Computed values

With DFT-PBE, we obtain for silver copper sulfide (AgCuS) (Pnma, orthorhombic) (+1.5% uniaxial strain along [010]) a direction-averaged hole mass mh (harmonic mean) of 0.686 mₑ, an E_strain of 1.055 meV atom⁻¹ and an axial stress under uniaxial loading (tensile positive) of 1.300 GPa.
With rev-vdW-DF2, we obtain for ordered W0.25Mo0.75Te2 (Imm2, orthorhombic) (-1.5% biaxial strain in the (010) plane, other dimensions held) a direction-averaged hole mass mh (harmonic mean) of 0.658 mₑ and an average of the two in-plane principal stresses (tension taken as positive) of -2.518 GPa.
With DFT (r2SCAN), we obtain for cubic strontium zirconate (remark: doubtful) a direction-averaged hole mass mh (harmonic mean) of 1.270 mₑ.
Calculations on BaSrZr2O6 (P4/mmm) (at 4 GPa) with DFT-PBE (remark: doubtful) yield a direction-averaged hole mass mh (harmonic mean) of 1.239 mₑ.
Calculations on Hf1 O6 Pb2 Zr1 (P4/mmm, tetragonal) with DFT-PBEsol (remark: doubtful) yield a direction-averaged hole mass mh (harmonic mean) of 1.605 mₑ.
Calculations on Mg3 Mn1 O4 (Pm-3m, cubic) (-1% biaxial strain in the (001) plane) with DFT-PBEsol (remark: doubtful) yield a direction-averaged hole mass mh (harmonic mean) of 1.342 mₑ.
Calculations on spinel nickel germanate (-0.75% biaxial strain in the (001) plane) with mBJ yield a direction-averaged hole mass mh (harmonic mean) of 1.892 mₑ and a largest on-site spin moment of 1.777 μ_B. As measured, unstrained Ni2GeO4 (spinel, Fd-3m) has an ordered moment of 2.2 μB (for Ni, neutron diffraction).
Calculations on Cu2In2SeS3 (C2) with r²SCAN+D3(BJ)-ATM yield a direction-averaged hole mass mh (harmonic mean) of 0.263 mₑ.